DFT results

- RbSbTeSe in P1: r2SCAN+rVV10 G 6 GPa, elastic modulus 17 GPa
- K2LiVO4 in #12: r2SCAN formation energy per atom -2.45 eV atom⁻¹
- Li3Mn3Ge2 in #115, double counting: fixed, bands: r2scan, kelvin: 600: r2SCAN+DMFT at 600 K with a fixed double counting sensitivity of the electrical resistivity to a factor-of-ten decrease in the assumed scattering rate 1 %, thermoelectric power factor S²σ of the paramagnetic phase at 600 K from DMFT 1.1 μW/(cm K²), κ_el (DMFT, PM phase, T = 600 K) 3.9 W m-1 K-1
- Zr3O2 in Amm2: PBEsol D_calc 6.88 g/cm3, formation energy ΔE_cp relative to the most competing phases 40 meV/atom, density of states at the Fermi level 0.21 per eV per atom
- Na3MgHgSbO6 in #5: r2SCAN G 49 GPa, elastic modulus 125 GPa
- GaTi3Ge3TaO16 in #65: r2SCAN mean atomic volume 10.1 Å3/atom
- molybdic anhydride in #26: HSE06 with independent particles constringence from HSE06 hybrid-functional bands 16.5, HSE06 high-frequency dielectric constant in the independent-particle approximation 5.13, α_HSE06(193 nm) 135.10 per μm [expt.: MoO3 (Pnma): electronic permittivity 5.7]
- Ca2(O2)F2 in #15: r2SCAN+rVV10 mean atomic volume 12.9 Å3/atom